HSE06 (partly with r2SCAN force constants) + T-matrix and Boltzmann transport gives B on Si's site in 3C-SiC (space group F-43m) (charge -1, no free-carrier scattering, 1e20 defects/cm³) (remark: the same calculation in r2SCAN missed its lab check on dopants that give free carriers; the defect's scattering is probably a little low) a κ_ph at T = 200 K of 759 W/(m·K), a κ_ph at T = 400 K of 309 W/(m·K) and a κ_ph at T = 600 K of 197 W/(m·K).